Simulation summary

Pd5FeSb (#123), -2.25% uniaxial strain along [110], other dimensions held by PBEsol → mean distance to the nearest neighbour 2.652 Å, shortest distance from Sb to its first shell of neighbours 2.638 Å, longest distance from Sb to its first shell of neighbours 2.638 Å
AgYSe2 (#12), on the lattice of YAgS2 by r2SCAN → mean distance to the nearest neighbour 2.622 Å, mean distance from the Se site to its 5 nearest neighbours 2.730 Å